r²SCAN with HSE06 band edges predicts that a substitutional Zr impurity at the Y site (Zr_{Y}) in pyrochlore Y2Ge2O7 [Fd-3m, no. 227] (remark: further charges may be stable) has a transition level ε(+/0) measured from the VBM of 4.50 eV and a donor ionization energy (+/0) of 0.68 eV. HSE06 hybrid DFT predicts that a substitutional Ti impurity at the Ta site (Ti_{Ta}) in SrGaTaO5 [C2/c, no. 15] has a transition level ε(2+/+) measured from the VBM of 1.06 eV, a transition level ε(2+/+) measured down from the CBM of 4.16 eV, a transition level ε(+/-) measured from the VBM of 1.36 eV, a transition level ε(+/-) measured down from the CBM of 3.87 eV, a transition level ε(-/2-) measured from the VBM of 4.97 eV and a transition level ε(-/2-) measured down from the CBM of 0.26 eV. DD-RSH-CAM predicts that an Al-site vacancy (V_{Al}) in Al4C2SeS [I-4, no. 82] has a transition level ε(3+/2+) measured from the VBM of 0.47 eV, a transition level ε(3+/2+) measured down from the CBM of 2.15 eV, a transition level ε(2+/+) measured from the VBM of 0.99 eV, a transition level ε(2+/+) measured down from the CBM of 1.63 eV, a transition level ε(+/-) measured from the VBM of 1.36 eV and a transition level ε(+/-) measured down from the CBM of 1.26 eV. DD-RSH-CAM gives Cl on S's site in Sb2AsS2 [C2/m] (site 4i at 0.2 0 0.74) (remark: further charges may be stable) a transition level ε(+/0) measured from the VBM of 0.55 eV and a donor ionization energy (+/0) of 0.00 eV. HSE06 hybrid DFT gives interstitial In in ScInS2 [R-3m] a transition level ε(+/-) measured from the VBM of 0.65 eV and a transition level ε(+/-) measured down from the CBM of 0.19 eV. HSE06 hybrid DFT gives interstitial H in Y3GaS6 [Cmc21] a transition level ε(+/-) measured from the VBM of 1.84 eV and a transition level ε(+/-) measured down from the CBM of 1.26 eV. HSE06 hybrid DFT predicts that Al vacancy in wurtzite AlN [P63mc] (remark: v_Al can rearrange into a lower defect) has a transition level ε(+/0) measured from the VBM of 1.01 eV, a donor ionization energy (+/0) of 4.59 eV, an acceptor ionization energy (0/-) of 2.03 eV, a transition level ε(0/-) measured down from the CBM of 3.57 eV, a transition level ε(-/2-) measured from the VBM of 2.40 eV and a transition level ε(-/2-) measured down from the CBM of 3.20 eV. r²SCAN+rVV10 with HSE06 band edges predicts that Cl on Se's site in Ga7Se10 [R32] (site 9d at 0.59 0 0) (remark: further charges may be stable) has a transition level ε(+/-) measured from the VBM of 1.72 eV and a transition level ε(+/-) measured down from the CBM of 0.83 eV.